First-principles data

With r2SCAN, we obtain for Hf6SnBi (Pm-3, No. 200) a colour CIELAB (L*) of 76, a colour CIELAB (a*) of 2, a colour CIELAB (b*) of 0.00 and a colour CIELAB (C*) of 2.

With r2SCAN, we obtain for Mg6Ni7Al16 (Fm-3m) a colour CIELAB (L*) of 83, a colour CIELAB (a*) of 0.00, a colour CIELAB (b*) of 4 and a colour CIELAB (C*) of 4.

With r2SCAN, we obtain for YCu8In3 (R3m, No. 160) a colour CIELAB (L*) of 85, a colour CIELAB (a*) of -1, a colour CIELAB (b*) of 7 and a colour CIELAB (C*) of 7.

Calculations on Ca2Cu4SnSb3 (P-4m2, No. 115) with r2SCAN yield a colour CIELAB (L*) of 70, a colour CIELAB (a*) of 0.00, a colour CIELAB (b*) of -8 and a colour CIELAB (C*) of 8.

With r2SCAN, we obtain for Hf4IrPt3 (Pmm2) a colour CIELAB (L*) of 76, a colour CIELAB (a*) of 0.00, a colour CIELAB (b*) of 2 and a colour CIELAB (C*) of 2.

With r2SCAN, we obtain for Mg3Ir2Si (Fd-3m, No. 227) a colour CIELAB (L*) of 75, a colour CIELAB (a*) of 4, a colour CIELAB (b*) of 0.00 and a colour CIELAB (C*) of 4.

With r2SCAN, we obtain for TiNbMo6 (Amm2, No. 38) a colour CIELAB (L*) of 82, a colour CIELAB (a*) of -1, a colour CIELAB (b*) of 1 and a colour CIELAB (C*) of 2.

With r2SCAN, we obtain for RhPtGaAl (P4mm, No. 99) a colour CIELAB (L*) of 73, a colour CIELAB (a*) of 7, a colour CIELAB (b*) of 7 and a colour CIELAB (C*) of 10.